{"formula": "NiP2O6", "sg": "C2/c", "xc": "r²SCAN+U", "rms vibrational amplitude of nickel along a single axis at T = 298 K [Å]": 0.072, "rms vibrational amplitude of phosphorus along a single axis at T = 298 K [Å]": 0.070, "rms vibrational amplitude of oxygen along a single axis at T = 298 K [Å]": 0.097}
{"formula": "BaSnOTe", "sg": "Pnma", "case": "at 300 K", "xc": "r²SCAN+rVV10", "phonon thermal conductivity [W/mK]": 1.0, "lattice thermal conductivity without isotope scattering [W/mK]": 1.0, "lattice thermal conductivity κ_L for 100 nm grains [W/mK]": 0.86, "lattice thermal diffusivity [mm²/s]": 0.74, "volumetric heat capacity at constant volume [MJ/(m³ K)]": 1.38, "anharmonic linewidth/frequency (heat-capacity-weighted, %)": 2.7}